Simulation summary

When InGa₃AlN₅ [#8] is calculated with GFN1-xTB (tight binding), the volume per atom is 13.5 Å^3/atom.
When ScHg₂Se₃F [#187] is calculated with PET-OMat-S (machine-learned potential) (remark: without LO-TO splitting), the highest phonon wavenumber at q = 0 (without LO–TO splitting) is 272 cm^-1.
When PdMn [#221] (external pressure of 10 GPa) is calculated with DFT (PBEsol), the N(E) within ~0.2 eV of EF is 0.587 states/eV per atom, the average Fermi velocity is 5.740 10⁵ m/s, the degree of spin polarisation around EF is -45.97 % and the largest atomic spin magnetic moment is 3.791 Bohr magnetons. Experiment gives PdMn (CuAuI type, P4/mmm) at ambient pressure an ordered moment of 4.4 μB (for Mn, 298 K, neutron diffraction).
When HfZr₅N₆ [#12] ((100) in-plane biaxial strain of +2%, no out-of-plane cell relaxation) is calculated with DFT (PBEsol), the N(E) within ~0.4 eV of EF is 0.319 states/eV per atom, the strain energy Es is 18.43 meV per atom and the mean biaxial stress (tension positive) is 11.83 GPa.
We ran DFT (PBE) on PdCuSn₈ [#21] and found that its density is 7.494 g/cm3, its mean nearest-neighbour distance is 2.810 angstrom, its cell parameter along the c axis is 6.455 angstrom and its mean Pd-site bond distance (CN = 8) is 2.836 angstrom.
We ran B3LYP on Hf2SnO6 [P-3m1] (at 10 GPa) and found that its calculated Eg is 4.89 eV.
When vanadium(IV) selenide [#164] is calculated with PBE+D3(BJ), the direction-averaged ρλ is 14.67 10⁻¹⁶ Ω m² and the in-plane ρλ product is 11.59 10⁻¹⁶ Ω m².
We ran r2SCAN meta-GGA on Ru₃PtNiSi₅ [#99] (remark: doubtful) and found that its N(E) within ~0.2 eV of EF is 0.227 states/eV per atom.